1. (11-20)-oriented InAlN2 surface (R3m, no. 160), 9.9 Å thick layer: LAK (remark: doubtful: it includes the strain energy of another functional's geometry) specific surface energy 1.45 J m-2
2. marcasite ruthenium diphosphide, Co(Ru) center, doped with 12.5% cobalt: PBEsol (remark: doubtful: the moment doesn't fit the electron count, so bands are partly filled on this k-mesh) net magnetic moment of the simulation cell (spin only) 0.704 μB, maximum local spin moment 0.427 μB